First-principles data

V$_{2}$HfCaO$_{8}$ (I$\bar{4}$m2)
functional: DFT-r2SCAN
highest longitudinal piezoelectric constant e: 0.07 C/m2
longitudinal d$_{max}$: 0.3 pC/N
largest piezoelectric shear constant d: 2.0 pC/N
absolute value of the hydrostatic piezoelectric modulus d$_{h}$: 0.0 pC/N
maximum longitudinal piezoelectric voltage coefficient: 2.1 mV m/N
maximum thickness-mode electromechanical coupling coefficient k_t²: 0.0 %

GaSiAsTe (P3m1)
functional: r2SCAN+rVV10 and r2SCAN
highest longitudinal piezoelectric constant e: 0.14 C/m2
longitudinal d$_{max}$: 4.7 pC/N
largest piezoelectric shear constant d: 9.3 pC/N
absolute value of the hydrostatic piezoelectric modulus d$_{h}$: 2.5 pC/N
maximum longitudinal piezoelectric voltage coefficient: 49.4 mV m/N
maximum thickness-mode electromechanical coupling coefficient k_t²: 0.4 %

chalcopyrite CuBS$_{2}$
functional: DFT-r2SCAN
highest longitudinal piezoelectric constant e: 0.10 C/m2
longitudinal d$_{max}$: 0.5 pC/N
largest piezoelectric shear constant d: 2.0 pC/N
absolute value of the hydrostatic piezoelectric modulus d$_{h}$: 0.0 pC/N
maximum longitudinal piezoelectric voltage coefficient: 6.7 mV m/N
maximum thickness-mode electromechanical coupling coefficient k_t²: 0.1 %

ZnLi$_{2}$GeS$_{4}$ (Pc)
functional: DFT-r2SCAN
highest longitudinal piezoelectric constant e: 0.23 C/m2
longitudinal d$_{max}$: 4.2 pC/N
largest piezoelectric shear constant d: 7.6 pC/N
absolute value of the hydrostatic piezoelectric modulus d$_{h}$: 0.8 pC/N
maximum longitudinal piezoelectric voltage coefficient: 62.3 mV m/N
maximum thickness-mode electromechanical coupling coefficient k_t²: 0.9 %